Calculations on largely disordered lead on a-HfO2, with 7 interfacial O atoms per nm² with r²SCAN (remark: a learned potential made the glass) yield a vacuum work function of the separated metal slab of 4.622 eV. Calculations on amorphous Si0.8Hf0.2O2 on monolayer WSe2 with dielectric-dependent PBE0 (remark: a learned potential made the glass; this method failed its lab check) yield a calculated band gap of the dielectric of 8.956 eV. Calculations on F-43m ZnSe(110) on R32 Ga7Te10(01-12) with r2SCAN+rVV10 yield a work of separation (WoS) of 0.31 J/m^2, a minimum interfacial distance of 2.49 angstrom and an interface dipole potential of -0.25 eV. With HSE06+SOC, we obtain for Al0.9375Ga0.0625As0.9375P0.0625/Al0.6875Ga0.3125As0.9375P0.0625 on GaAs(001) a ΔEc (Al0.6875Ga0.3125As0.9375P0.0625 relative to Al0.9375Ga0.0625As0.9375P0.0625) of 0.126 eV, a ΔEv (Al0.9375Ga0.0625As0.9375P0.0625 relative to Al0.6875Ga0.3125As0.9375P0.0625) of -0.152 eV, a calculated energy gap of Al0.9375Ga0.0625As0.9375P0.0625 of 1.983 eV and a calculated energy gap of Al0.6875Ga0.3125As0.9375P0.0625 of 1.957 eV. With r2SCAN+rVV10 with HSE06 band edges, we obtain for gold(111) bonded to spinel-type zinc aluminate (001) a Schottky barrier to the conduction band of 3.20 eV. Calculations on P63/mmc Ti2AlC(0001) on P4/nmm AgLaOS(001) with r2SCAN+rVV10 with HSE06 band edges (remark: this method failed a lab check: a barrier's change between two metals on one substrate) yield a Schottky barrier to the conduction band of 0.02 eV and a Schottky barrier to the valence band of 2.38 eV. Calculations on a rhombohedral gallium oxide (10-11)/calcium oxide (100) junction with r2SCAN+rVV10 yield a work of separation (WoS) of 1.15 J/m^2, a minimum interfacial distance of 1.90 angstrom and an interface dipole potential of 2.56 eV. With HSE06+SOC, we obtain for the HgCdS (Hg content 18.75%)–HgCdS (Hg content 62.5%) heterointerface, strained to InP (001) a ΔEc (Hg0.625Cd0.375S relative to Hg0.1875Cd0.8125S) of -0.496 eV, a ΔEv (Hg0.1875Cd0.8125S relative to Hg0.625Cd0.375S) of -0.305 eV, a calculated energy gap of Hg0.1875Cd0.8125S of 1.727 eV and a calculated energy gap of Hg0.625Cd0.375S of 0.926 eV.